Calculations on interstitial Ag in wurtzite GaN (P63mc) (charge +1, atom: Ag with 5 N at 2.06 to 2.55 Å and 5 Ga at 2.29 to 2.57 Å, part of the defect) with r2SCAN ΔSCF (remark: such values missed their lab check, which had only other elements) yield an Ag 3d core-level shift with respect to Ag_Ga in the -2 charge state of 3.43 eV, an initial-state component of the Ag 3d XPS chemical shift, referenced to silver substituting for gallium in the -2 charge state of 3.43 eV and a core-hole screening contribution to the Ag 3d binding-energy shift with respect to substitutional Ag_Ga with charge -2 of 0.00 eV.